With r2SCAN meta-GGA, we obtain for YNiSi (space group Pnma) a Bader partial charge averaged over Y sites of 1.66 e, a Bader partial charge averaged over Ni sites of -0.80 e and a Bader partial charge averaged over Si sites of -0.86 e.

With r2SCAN meta-GGA, we obtain for Hf4AuC3 (space group P63/mmc, hexagonal) a Bader partial charge averaged over Hf sites of 1.95 e, a Bader partial charge averaged over Au sites of -1.38 e and a Bader partial charge averaged over C sites of -2.13 e.

Calculations on BaScPt (space group P4/nmm, tetragonal) with r2SCAN+rVV10 yield a Bader partial charge averaged over Ba sites of 1.04 e, a Bader partial charge averaged over Sc sites of 1.48 e and a Bader partial charge averaged over Pt sites of -2.52 e.

With r2SCAN+rVV10, we obtain for C18H14N2 (space group Pc, monoclinic) a Bader partial charge averaged over C sites of 0.08 e, a Bader partial charge averaged over H sites of 0.09 e and a Bader partial charge averaged over N sites of -1.33 e.

With r2SCAN meta-GGA, we obtain for Y4C7 (space group P21/c, monoclinic) a Bader partial charge averaged over Y sites of 1.94 e and a Bader partial charge averaged over C sites of -1.11 e.

Calculations on Ni2AuTe3 (space group P-3m1, trigonal) with r2SCAN meta-GGA yield a Bader partial charge averaged over Ni sites of 0.10 e, a Bader partial charge averaged over Au sites of -0.23 e and a Bader partial charge averaged over Te sites of 0.01 e.

With r2SCAN meta-GGA, we obtain for Y8RuPd2 (space group C2/m) a Bader partial charge averaged over Y sites of 1.15 e, a Bader partial charge averaged over Ru sites of -3.52 e and a Bader partial charge averaged over Pd sites of -2.85 e.

With r2SCAN meta-GGA, we obtain for InNb3S6 (space group P63/mcm, hexagonal) a Bader partial charge averaged over In sites of 1.33 e, a Bader partial charge averaged over Nb sites of 1.56 e and a Bader partial charge averaged over S sites of -1.00 e.

Calculations on terbium iron garnet (Tb3Fe5O12) with r2SCAN+U yield a Bader partial charge averaged over Tb sites of 2.23 e, a Bader partial charge averaged over Fe sites of 1.84 e and a Bader partial charge averaged over O sites of -1.33 e.

With r2SCAN meta-GGA, we obtain for RhPd2In4 (space group I4/mmm, tetragonal) a Bader partial charge averaged over Rh sites of -0.76 e, a Bader partial charge averaged over Pd sites of -0.68 e and a Bader partial charge averaged over In sites of 0.53 e.

Calculations on Ba2NF (space group R-3m, rhombohedral) with r2SCAN meta-GGA yield a Bader partial charge averaged over Ba sites of 1.38 e, a Bader partial charge averaged over N sites of -1.86 e and a Bader partial charge averaged over F sites of -0.90 e.

With r2SCAN+rVV10, we obtain for Ba3Y4Te8 (space group C2/m, monoclinic) a Bader partial charge averaged over Ba sites of 1.31 e, a Bader partial charge averaged over Y sites of 1.80 e and a Bader partial charge averaged over Te sites of -1.39 e.

With r2SCAN meta-GGA, we obtain for Sc4MgRuGa2 (space group R-3m, rhombohedral) a Bader partial charge averaged over Sc sites of 1.38 e, a Bader partial charge averaged over Mg sites of 1.17 e, a Bader partial charge averaged over Ru sites of -2.19 e and a Bader partial charge averaged over Ga sites of -2.24 e.

With r2SCAN meta-GGA, we obtain for Ba2Pd5As3 (space group Ibam, orthorhombic) a Bader partial charge averaged over Ba sites of 1.31 e, a Bader partial charge averaged over Pd sites of -0.35 e and a Bader partial charge averaged over As sites of -0.30 e.

With r2SCAN meta-GGA, we obtain for LaHfNi2Si2 (space group P-3m1, trigonal) a Bader partial charge averaged over La sites of 1.49 e, a Bader partial charge averaged over Hf sites of 1.65 e, a Bader partial charge averaged over Ni sites of -0.77 e and a Bader partial charge averaged over Si sites of -0.80 e.

Calculations on La3Rh4Ga4 (space group C2/m) with r2SCAN meta-GGA yield a Bader partial charge averaged over La sites of 1.52 e, a Bader partial charge averaged over Rh sites of -1.17 e and a Bader partial charge averaged over Ga sites of 0.03 e.